Computed values

trigonal Ga5Al3Se8 in P3m1, #156, +3% biaxial strain in (0001), no Poisson relaxation
functional: PBE+D3
me*: 0.12 m_e

monoclinic LaLuSi2O7 in C2, #5, applied [100]–[010] shear of +4.5%
functional: GGA-PBEsol
me*: 0.51 m_e

hexagonal SiO2 in P6422, #181
functional: AM05
me*: 0.53 m_e
experimental value: SiO2 (amorphous): electron mass = 0.5 m_e (film, tunnelling effective mass, thermally grown thin oxide, Fowler-Nordheim tunnelling)

ZnPb2O3, sheet
functional: r2SCAN+rVV10
me*: 0.50 m_e

tetragonal Au2MgSiS4 in I-42m, #121, under 4 GPa
functional: GGA-PBEsol
me*: 0.14 m_e

orthorhombic Na2ZnS2 in Ibam, #72
functional: r²SCAN
me*: 0.27 m_e

trigonal LaYO3 in P3m1, #156, uniaxial strain ε = +2% along [0001]
functional: GGA-PBEsol
remark: doubtful
me*: 1.89 m_e

hexagonal In2GaAlO6 in P-6m2, #187
functional: r²SCAN
me*: 0.26 m_e